Computed values

## N_O with added F near the a-SiO2/a-InGaZnO4 interface, distance from interface 1 into the amorphous InGaZnO4: 6.5 Å
r2SCAN results
remark: one site in one model; a metastable level in HSE06; the glass itself may hold the carrier; its depth differs with its charge; the same calculation in HSE06 missed its lab check
(-1/-2) charge transition level above the a-InGaZnO4 VBM: 0.74 eV

## substitutional Ga on an Hf site near the amorphous HfO2/amorphous InGaZnO4 interface, at a depth of 5.9 Å in amorphous HfO2 from interface 2, 7-fold coordinated by O
HSE06 results
remark: one site in one model; a metastable level; involves a charge at which the stack's own anions bond to each other; this method missed its lab check
(+1/0) charge transition level above the a-InGaZnO4 VBM: 2.05 eV
(+1/0) charge transition level below the CBM of amorphous InGaZnO4: 0.57 eV
(+1/0) charge transition level above the a-HfO2 VBM: 1.68 eV
(+1/0) charge transition level below the CBM of amorphous HfO2: 3.88 eV

## N on O's site near the interface of amorphous Al2O3 on amorphous InGaZnO4, 5.2 Å into the amorphous Al2O3 from interface 2, at a site bonded to 3 Al
HSE06 results
remark: one site in one model; a nearby site is lower; a lower state of another sort isn't counted; includes a wider rearrangement of the stack; not converged with the cell's size; an unsure charge correction; this method missed its lab check
(+5/+4) charge transition level above the a-InGaZnO4 VBM: 1.36 eV
(+5/+4) charge transition level below the CBM of amorphous InGaZnO4: 1.26 eV
(+5/+4) charge transition level above the a-Al2O3 VBM: 1.05 eV
(+5/+4) charge transition level below the CBM of amorphous Al2O3: 4.39 eV
(+4/0) charge transition level above the a-InGaZnO4 VBM: 2.31 eV
(+4/0) charge transition level below the CBM of amorphous InGaZnO4: 0.32 eV